r2SCAN gives Cu at the Σ9 (221)[1-10] symmetric tilt grain boundary in fcc Rh (substituting for Rh, 2.31 solute atoms per nm²) a shortest Cu-Rh contact of 2.61 Å, a Cu solute Bader net charge of 0.25 e and an additional expansion perpendicular to the boundary plane vs. the clean boundary of -0.03 Å.